With ωB97M-V/SMD//B3LYP-D4 with no outer waters, we obtain for [GaF4(H2O)2]⁻(aq) (S = 0 state in an octahedral environment) a Ga charge in Knizia's intrinsic atomic orbital scheme of 1.40 e, a mean IAO charge of the coordinated fluorine atoms of -0.69 e, a mean IAO fragment charge per aquo ligand of 0.17 e and a q_IAO(most positive H) of 0.432 e. Calculations on [Ga(H3SiO4)(H2O)5]²⁺(aq) (octahedral, singlet, ligand bound by 1 O, protonated at O ×3; ligand, in any protonation state: silicate) with ωB97M-V/SMD//B3LYP-D4 with no outer waters yield a Ga charge in Knizia's intrinsic atomic orbital scheme of 1.38 e, an intrinsic atomic orbital (IAO) charge of the H3SiO4 ligand of -0.47 e, a mean IAO fragment charge per aquo ligand of 0.22 e and a q_IAO(most positive H) of 0.454 e.